{"formula": "interstitial H in non-crystalline Ga-Zn oxide of metal ratio Ga:Zn = 5:1", "case": "174-atom model no. 2", "xc": "r2SCAN meta-GGA", "remark": "a learned potential made the glass; not checked against measurements; the RPA puts such levels lower in energy", "(+1/-1) transition level below the conduction band minimum (most stable site for each charge state, hydride only for charge -1) [eV]": -0.34, "(+1/-1) charge transition level below the conduction band minimum, between the most stable site of each charge state [eV]": -0.20}
{"formula": "RuSi", "sg": "Pm-3m", "case": "interstitial F", "xc": "LAK + defect scattering theory", "remark": "not checked against measurements; may not be converged with the cell's size; a host atom left its site as it relaxed", "Δρ_0/c in the dilute limit [μΩ cm per at.%]": 6.69}